Task: estimate the PBEsol+DMFT result for Fe6AlGaGe4 (Immm).
Answer: largest lasting moment of a d shell in the paramagnet 1.333 μB, largest instantaneous moment of a d shell 2.070 μB and mass enhancement of the quasiparticles 3.163

Task: estimate the PBEsol+DMFT result for RhAsS (P2₁3, no. 198).
Answer: largest lasting moment of a d shell in the paramagnet 0.034 μB and largest instantaneous moment of a d shell 1.176 μB

Q: What does PBEsol+DMFT give for ilmenite lithium niobate (+0.5% biaxial strain in the (0001) plane)?
A: The largest lasting moment of a d shell in the paramagnet is 0.053 μB and the largest instantaneous moment of a d shell is 1.366 μB.

Task: estimate the PBEsol+DMFT result for Ti₄CuGaN₂ (P-6m2, no. 187).
Answer: largest lasting moment of a d shell in the paramagnet 0.097 μB, largest instantaneous moment of a d shell 1.550 μB and mass enhancement of the quasiparticles 1.161